Compound	System	Method	Remark	¹⁷O quadrupolar coupling constant C_Q [MHz]
low-density amorphous structure of InGaZnO4 at 4.75 grams per cubic centimetre	O atom (bonded to 3 In and 1 Zn at 2.02 to 2.16 Å), pristine, quenched model 6	HSE06 on r²SCAN geometries	such values missed their lab check; a learned potential made the glass; the sign means little, as η is near 1	-1.84